{"compound": "a-InGaZnO₄ (cooling rate 270 K/ps)", "system": "In atom (neighbours O at 2.07, 2.10, 2.13, 2.13 and 2.17 Å; nearest metal Ga at 3.10 Å; 5.12 Å from the defect) at an O vacancy holding one H (charge 0; as H on metal; the missing O was bonded to 1 In, 1 Ga and 2 Zn; nearest metals Ga at 1.8 Å, Zn at 1.9 Å, Zn at 2.2 Å, In at 2.4 Å and Zn at 3.4 Å)", "method": "DFT-r2SCAN", "remark": "a learned potential made the glass; it may ionize in a larger cell; this form is never the stable one in HSE06", "integrated s spin density within the atom's PAW sphere [electrons]": 0.005, "atomic p spin population (PAW sphere) [electrons]": 0.001, "spin-up minus spin-down d occupation in the atom's PAW sphere [electrons]": 0.001}